Crystal; Symmetry; Case; Method; Remark; Result
Y2GeAs(001) surface; Cmcm; 4.0 Å thick; PET-OMAD-S (machine-learned potential); -; γ_surf 1.1 J m-2
Sn3CuAu; P-1; -; vdW-DF-cx; doubtful: it includes the strain energy of another functional's geometry; formation energy per atom -0.1 eV/atom
Cs2HfCl5I; I4mm; -; LDA; -; theoretical VBM–CBM gap 2.9 eV
TlSe-type InGaSe2; I4/mcm; (100) surface, 12.2 Å film; PET-MAD-S 1.6 (machine-learned potential); -; γ_surf 0.2 J m-2
Rh5Cr(10-10) surface; P-62m; 12.0 Å thick; r²SCAN+rVV10; -; γ_surf 3.3 J m-2
SnTi2NbS8; C2; 2D form, 2-layer; r²SCAN+D3(BJ); -; electron work function 5.8 eV
W3TaS2Se6; P-6m2; -; rev-vdW-DF2; -; D(E) averaged from about 0.4 eV below to about 0.4 eV above E_F 0.183 states/eV per atom
Ni2CaP4; Fddd; -; PBEsol; -; softest optical mode frequency at q = 0 (negative if unstable) 77.12 cm-1